Calculated properties

WC gives potassium gold bromide (K2AuBr4) [P4/mmm, No. 123] a density of states within about 0.4 eV of the Fermi level of 0.290 states/eV per atom.

r²SCAN predicts that S substituting for C in TiTaAlC [P-6m2] (1 in 8) has a lattice constant a of 3.084 Å, a lattice constant c of 13.89 Å, a mean distance from the doped site to its 6 nearest neighbours of 2.294 Å and a change in volume per atom of 2.101 %.